DFT results

Formula	Space group	Functional	Cell length a [Å]	Unit-cell parameter b [Å]	Cell length c [Å]	Crystallographic density Dx [g cm⁻³]	Mean nearest-neighbour (NN) spacing [Å]	Average nearest-neighbor distance around Fr (CN = 5) [Å]
Fr3CsPt2H4	Amm2	HSE06	6.418	6.420	13.69	7.043	2.286	3.237